Computed values

[PBEsol on HSE06 geometries] c-boron nitride, (S_N + Hᵢ) complex, charge +1, spin 1/2, about Cs symmetry, nucleus: B with 1 H at 1.34 Å, 2 N at 1.46 Å and 1 S at 1.72 Å, with the most spin (remark: this charge is never the stable one): isotropic hyperfine parameter a for ¹¹B = 27.9 MHz, ¹¹B anisotropic hyperfine constant b (A∥ = a + 2b) = 39.5 MHz, nuclear quadrupole coupling constant of ¹¹B = 0.94 MHz, atomic spin population (Voronoi partitioning) = 0.348 electrons